crystal  system  method  remark  result
diffusion of Co along the Σ11 (113)[1-10] symmetric tilt GB in fcc Cu  -  DFT-PBEsol  the same calculation in r2SCAN missed its lab check  ΔE_sub of Co relative to the most stable Co state there 0.00 eV; energy of substitutional Co paired with an Cu-site vacancy, relative to the lowest-energy Co state there 1.11 eV; energy of the Co interstitial/interstitialcy relative to the lowest-energy Co configuration there 2.08 eV
Co diffusion along the coincidence interface of Cu(111) with Ta-terminated trigonal Ta2N(0001)  coincidence-site match of 13:9 surface cells, θ = 13.9°, Ta2N strain -1.2%, -1.2%  RPBE  the same calculation in r2SCAN missed its lab check; an idealized interface  ΔE_sub of Co relative to the most stable Co state there 0.00 eV; energy of substitutional Co paired with an Cu-site vacancy, relative to the lowest-energy Co state there 0.35 eV